crystal; space group; system; functional; remark; surface energy [J/m²]
CrPd2Au6; C2/m; (010) surface, 6.0 Å thick; DFT-HSE06; "not the ground state; doubtful: it includes the strain energy of another functional's geometry"; 1.16
AgAl; P4/mmm; (110) surface, 10.1 Å thick; HISS; doubtful: it includes the strain energy of another functional's geometry; 0.92
MgNi; P6_3/mmc; (10-10) surface, 4.3 Å thick; DFT-PBEsol; -; 1.56
CaPd2In7; I4/mmm; (100) surface, 9.2 Å film; DFT-PBEsol; -; 0.84
CuHgInTe3; Cm; (010) surface, 6.7 Å thick; PET-OMat-S (machine-learned potential); -; 0.23
Ti5Te4; I4/m; (101) surface, 10.3 Å thick; DFT (LDA); doubtful: it includes the strain energy of another functional's geometry; 1.38
NiAs-type BaO; P63/mmc; (10-10) surface, 6.5 Å film; mBEEF; doubtful: it includes the strain energy of another functional's geometry; 0.55
PbCO2Cl; C2/m; (110) surface, 8.3 Å thick; DFT-PBEsol; -; 0.18
Ca5Pb3; P6_3/mcm; (10-11) surface, 10.4 Å thick; DFT-HSE06; doubtful: it includes the strain energy of another functional's geometry; 0.57
Ti2PdSi2; P4/mbm; (100) surface, 9.3 Å thick; MACE-MPA-0 (machine-learned potential); -; 2.00
VHf3NbC5; Imm2; (010) surface, 6.7 Å thick; rev-vdW-DF2; doubtful: it includes the strain energy of another functional's geometry; 1.96
Mg3Ga; P-6m2; (11-20) surface, 4.8 Å thick; HISS; doubtful: it includes the strain energy of another functional's geometry; 0.72